Simulation summary

a-SiO₂ terminated by OH at an areal density of 4.1 nm⁻², band of the antisymmetric N-C stretch of CH3 bonded to N (mixed with the rock of CH3 bonded to N; one mode per cell) at the reacting site before the step O-H* + O-Hf(C5H5)(NMe2)2* → (O)2Hf(C5H5)(NMe2)* + HNMe2 (earlier: HfCp(NMe2)3 binds at O-H and loses NMe2 as HNMe2), 1.5 nm² supercell; r2SCAN+rVV10 (remark: such values missed their lab check in r2SCAN+rVV10; one small patch, and a learned potential made the glass); harmonic normal-mode frequency 1164 cm⁻¹
dimerized Si(100) slab (2×1 reconstruction, one terminal H per dimer atom), band of the C-C stretch of CH3 bonded to C (mixed with the wag of CH2 bonded to C and Si; one mode per cell) at the reacting site after the step Si-H* + Si(nPr)(OMe)3 → Si-Si(nPr)(OMe)2* + MeOH, 1.2 nm² supercell; DFT (PBEsol) (remark: the product may have lower forms); harmonic normal-mode frequency 1029 cm⁻¹
NH₂/NH-terminated β-Si₃N₄(0001) (6.0 NH₂ nm⁻², 6.0 NH nm⁻²), band of the antisymmetric N-H stretch of weakly hydrogen-bonded NH2 bonded to Si (one mode per cell) at the reacting site after the step N-H* + SiMe3Cl → N-SiMe2Cl* + CH4, 1.5 nm² supercell; rev-vdW-DF2 (remark: such values missed their lab check in r2SCAN+rVV10; the product may have lower forms); harmonic normal-mode frequency 3472 cm⁻¹